DFT results

Compound, Space group, Case, Method, Remark, Result
orthorhombic SiSeS, Ima2, holes, HSE06+SOC, -, "S (300 K, doping 1e+18 cm⁻³) 644 μV K⁻¹; S (300 K, doping 1e+19 cm⁻³) 446 μV K⁻¹; S (300 K, doping 1e+20 cm⁻³) 251 μV K⁻¹; S (300 K, doping 1e+21 cm⁻³) 75 μV K⁻¹"
monoclinic CaVSi₂O₆, C2/c, at 300 K, r2SCAN+U, -, phonon thermal conductivity 8.0 W m-1 K-1; lattice thermal conductivity κ_pure of isotopically pure material 8.1 W m-1 K-1; lattice thermal conductivity κL for 100 nm grains 5.8 W m-1 K-1; thermal diffusivity due to phonons 3.3 mm²/s; volumetric heat capacity at constant volume 2.46 MJ/(m³ K); heat-capacity-weighted anharmonic linewidth-to-frequency ratio in percent 1.2
monoclinic LaSnF₇, P2₁, -, r2SCAN, signs depend on the cell's orientation, Pockels coefficient r32 -0.54 pm/V; Pockels coefficient r12 -0.50 pm/V; Pockels coefficient r43 -0.32 pm/V; Pockels coefficient r52 -0.29 pm/V; Pockels coefficient r61 -0.20 pm/V; Pockels coefficient r22 0.14 pm/V
monoclinic Sr₂SiSe₄, P2₁/m, -, r2SCAN+rVV10, has imaginary modes; without LO-TO splitting, top zone-centre optical mode 441 cm-1